alpha-quartz SiO2 in P3221, Ir on Si's site, charge +2, spin 1/2, about C2 symmetry, nucleus: O with 2 Si at 1.59 to 1.64 Å, 3.47 Å from the atom with the most spin, mean of 2 alike | PBEsol on HSE06 geometries | isotropic ¹⁷O hyperfine coupling a -1.10 MHz | axial ¹⁷O hyperfine coupling b (A∥ = a + 2b) -1.23 MHz | quadrupole coupling eQVzz/h of ¹⁷O -4.95 MHz | net spin on the atom (in its Voronoi cell) 0.007 electrons
monoclinic hafnium oxide in P2₁/c, #14, complex formed by a F substitutional on O and a N substitutional on O (F(O)–N(O)), charge +1, spin 1/2, on the O site with 3 Hf at a mean 2.08 Å and the O site with 3 Hf at a mean 2.08 Å, about C1 symmetry, nucleus: O with 3 Hf at 2.04 to 2.14 Å, 2.87 Å from the atom with the most spin | HSE06 (remark: this charge is never the stable one) | isotropic ¹⁷O hyperfine coupling a -7.39 MHz | axial ¹⁷O hyperfine coupling b (A∥ = a + 2b) -4.64 MHz | quadrupole coupling eQVzz/h of ¹⁷O -0.71 MHz | field-gradient asymmetry η 0.65 | net spin on the atom (in its Voronoi cell) 0.028 electrons | net s spin on the atom (in its PAW sphere) 0.001 electrons